formula; symmetry; system; functional; remark; result; expt.
hexagonal Zr2N2Se; P63/mmc, no. 194; +0.5% biaxial strain in the (0001) plane; GGA-PBEsol; -; V/N 15.0 Å^3/atom; -
BaAgZn2Ga; Imm2; -; vdW-DF3-opt1; -; DOS near EF (about ±0.2 eV) 0.513 states/eV per atom; -
Sb3GaS4Te2; Cm; on the lattice of In3GaS4Te2; r²SCAN; without LO-TO splitting; highest phonon wavenumber at q = 0 (without LO–TO splitting) 364 1/cm; -
trigonal GePb2; P3m1, no. 156; -; GGA-PBEsol; -; "DOS near EF (about ±0.4 eV) 0.304 states/eV per atom; shear modulus (VRH average) 11.63 GPa; Hill Young's modulus EH 31.52 GPa; stiffness matrix element C11 50.45 GPa; stiffness matrix element C12 28.44 GPa; stiffness matrix element C13 27.02 GPa"; -
tetragonal Fe2BaPAs; I4mm, no. 107; +1.5% uniaxial strain along [100], other dimensions held; r2SCAN+rVV10; -; "DOS near EF (about ±0.2 eV) 0.550 states/eV per atom; strain energy 2.394 meV/atom; uniaxial stress (tension positive) 2.764 GPa"; -
3C-SiC; F-43m, no. 216; +1.5% biaxial strain in the (110) plane; HSE06+BSE; -; refractive index at 589 nm including excitonic effects 2.768; unstrained SiC (cubic, F-43m): refractive index 2.65 (at 589 nm)
tetragonal SnCd2GeN4; I-4, no. 82; -; PET-MAD-S 1.6 (machine-learned potential); -; "shear modulus (VRH average) 59.08 GPa; Hill Young's modulus EH 155.9 GPa; stiffness matrix element C11 202.2 GPa; stiffness matrix element C12 118.1 GPa; stiffness matrix element C13 123.2 GPa; stiffness matrix element C33 166.7 GPa"; -
monoclinic Zn4CdSe4Te; Cm, no. 8; -; GGA-PBEsol; without LO-TO splitting; highest phonon wavenumber at q = 0 (without LO–TO splitting) 220 1/cm; -